Within r2SCAN on r2SCAN+rVV10 geometries, one Kr atom in amorphous SiO2 with one OH group to six Si (modelled as Si36O75H6) (at one cell's lowest site, centred 3 Å from the nearest atom of the undisturbed glass, closest contact Kr to O 3.15 Å) (remark: not checked against measurements; the glass is a bond-switching model) is found to have a solution energy (from the free gas, negative if bound) of 0.04 eV.
Sulfur trapped by the ruthenium vacancy in RuSi [Pm-3m, no. 221] (S coordinated by 6 Si and 2 Ru, vacancy formation energy included, S referenced to S₂ gas and removed Ru to elemental Ru) was studied in PBEsol on rescaled r2SCAN geometries (remark: not checked against measurements), where its solution energy (without zero-point energy) equals 3.72 eV and its solution energy (with zero-point energy from r2SCAN) equals 3.75 eV.
Within r2SCAN+rVV10 on r2SCAN geometries, a single In interstitial in bond-switching amorphous SiO₂ of ordinary density (defect charge +1, E_F at mid-gap, mean over cells (lowest-energy site in each)) (remark: not checked against measurements; the glass is a bond-switching model) is found to have a solution energy (against bulk In) of 0.26 eV and a solution energy (against a free In atom) of -2.38 eV.
An Oᵢ center in AlNi₃ [Pm-3m, no. 221] (ground-state configuration, O adjacent to 4 Ni and 2 Al, for H₂O reacting to give dissolved O and free H₂) was studied in r²SCAN (remark: not checked against measurements; run without spin, though r2SCAN would give the crystal moments), where its solution energy (without zero-point energy) equals 2.08 eV and its solution energy (with zero-point energy) equals 1.85 eV.
an extra Zn atom in amorphous ZrO2 (charge +2, Fermi level at mid-gap, mean over cells' lowest sites) was studied in r2SCAN+rVV10 on r2SCAN geometries (remark: not checked against measurements; a learned potential made the glass), where its solution energy (against bulk Zn) equals -1.31 eV and its solution energy (against a free Zn atom) equals -2.99 eV.
Fluorine trapped by the aluminum vacancy in Al₂Au [Fm-3m, no. 225] (F adjacent to 1 Al, relative to the vacancy-free host and F₂ gas, pure Al as reservoir for the removed Al) was studied in r2SCAN+rVV10 on rescaled r2SCAN geometries (remark: not checked against measurements), where its solution energy (without zero-point energy) equals -0.87 eV.
Within r2SCAN+rVV10 on r2SCAN geometries, Al_i in amorphous La₂Si₂O₇ (defect charge +2, E_F at mid-gap, mean over cells (lowest-energy site in each)) (remark: not checked against measurements; a learned potential made the glass; charge or spin leaves the guest in some cells) is found to have a solution energy (against bulk Al) of -1.80 eV and a solution energy (against a free Al atom) of -5.54 eV.
One NH3 molecule in normal-density SiO₂ continuous random network generated by bond switching (site of lowest insertion energy in one supercell, nearest atom of the unperturbed glass 2.28 Å from its center, tightest contact N–Si 2.01 Å) was studied in r2SCAN on r2SCAN+rVV10 geometries (remark: not checked against measurements; the glass is a bond-switching model), where its solution energy (from the free gas, negative if bound) equals -0.43 eV.
Within r2SCAN on r2SCAN+rVV10 geometries, one Ne atom in a-Si₃N₄ (site of lowest insertion energy in one supercell, nearest atom of the unperturbed glass 2.43 Å from its center, tightest contact Ne–N 2.50 Å) (remark: not checked against measurements; a learned potential made the glass) is found to have a solution energy (from the free gas, negative if bound) of 0.41 eV.
Within RPBE on r2SCAN geometries, a Sn_Ti center in Ti₂N [P4₂/mnm, no. 136] (remark: not checked against measurements) is found to have a solution energy (against bulk Sn and bulk Ti) of 3.83 eV.
Ru on Ti's site in TiB2 [P6/mmm] was studied in RPBE on r2SCAN geometries (remark: not checked against measurements; may not be converged with the cell's size), where its solution energy (against bulk Ru and bulk Ti) equals 3.75 eV.
Within r2SCAN on r2SCAN+rVV10 geometries, one He atom in sp²-bonded a-BN (site of lowest insertion energy in one supercell, nearest atom of the unperturbed glass 3.08 Å from its center, tightest contact He–B 3.08 Å) (remark: not checked against measurements; the glass is a bond-switching model) is found to have a solution energy (from the free gas, negative if bound) of -0.01 eV.
Within r²SCAN, an extra La atom in organosilicate glass (SiCOH), CH₂ bridge fraction 25% (defect charge +2, E_F at mid-gap, mean over cells (lowest-energy site in each)) (remark: not checked against measurements; the glass is a bond-switching model) is found to have a solution energy (against bulk La) of 0.76 eV and a solution energy (against a free La atom) of -3.17 eV.
Within PBEsol on r2SCAN geometries, an interstitial Mg atom in a-SiOₓ (x = 1.5) (defect charge +2, E_F at mid-gap, mean over cells (lowest-energy site in each)) (remark: not checked against measurements; the glass is a bond-switching model; the glass settled further in some cells) is found to have a solution energy (against bulk Mg) of 1.59 eV and a solution energy (against a free Mg atom) of -0.12 eV.
Within RPBE on rescaled r2SCAN geometries, oxygen trapped by the rhodium vacancy in RhSi [Pnma, no. 62] (Rh vacancy creation plus O insertion beside 3 Si, chemical potentials set by O₂ gas and pure rhodium) (remark: not checked against measurements) is found to have a solution energy (without zero-point energy) of 0.59 eV and a solution energy (with zero-point energy from r2SCAN) of 0.63 eV.
Li dissolved interstitially in a-SiCN:H with 21% H (q = 0, average of the lowest-energy sites of the cells) was studied in DD-PBE0 on r2SCAN geometries (remark: not checked against measurements; the glass is a bond-switching model; the guest binds to a flaw of the glass in some cells; the glass settled further in some cells; charge or spin leaves the guest in some cells), where its solution energy (against a free Li atom) equals -2.63 eV.
Within r²SCAN, Cu on C's site in TaC [Fm-3m] (remark: not checked against measurements) is found to have a solution energy (against bulk Cu and diamond) of 3.39 eV.
A Sn_Ti center in Ti₅Si₃ [P6₃/mcm, no. 193] (lowest-energy inequivalent site, rich limits bounded by the elemental phases or spontaneous vacancy formation, competing compounds not considered) was studied in PBEsol on r2SCAN geometries (remark: not checked against measurements), where its solution energy (Ti-rich, Sn from bulk Sn) equals 1.97 eV and its solution energy (Si-rich, Sn from bulk Sn) equals 0.63 eV.
Within optB86b-vdW on r2SCAN geometries, a Mnᵢ center in TiC [Fm-3m, no. 225] (remark: not checked against measurements) is found to have a solution energy (against bulk Mn) of 6.22 eV.
an extra Be atom in hydrogenated amorphous silicon carbonitride (SiCN:H) with 39% H (charge 0, mean over cells' lowest sites) was studied in PBEsol on r2SCAN geometries (remark: not checked against measurements; the glass is a bond-switching model), where its solution energy (against bulk Be) equals -0.01 eV and its solution energy (against a free Be atom) equals -3.99 eV.
Within DD-PBE0 on r2SCAN geometries, Co_i in amorphous Al₂O₃ (defect charge -1, E_F at mid-gap, mean over cells (lowest-energy site in each)) (remark: not checked against measurements; a learned potential made the glass; the glass settled further in some cells) is found to have a solution energy (against a free Co atom) of 1.38 eV.
One H2 molecule in a-HfO₂ (site of lowest insertion energy in one supercell, nearest atom of the unperturbed glass 2.14 Å from its center, tightest contact H–O 2.08 Å) was studied in PBE0-D3(BJ) on r2SCAN+rVV10 geometries (remark: not checked against measurements; a learned potential made the glass; bonds of the glass change; for the intact gas, which may also react with the glass), where its solution energy (from the free gas, negative if bound) equals 0.13 eV.
Within r2SCAN+rVV10 on rescaled r2SCAN geometries, interstitial Cl in ScAl [Pm-3m] (most stable site, Cl next to 2 Al and 4 Sc, Cl taken from HCl with release of H2) (remark: not checked against measurements) is found to have a solution energy (without zero-point energy) of 1.65 eV and a solution energy (with zero-point energy from r2SCAN) of 1.66 eV.
Mo on Al's site in RuAl [Pm-3m] was studied in RPBE on r2SCAN geometries (remark: not checked against measurements), where its solution energy (against bulk Mo and bulk Al) equals 0.62 eV.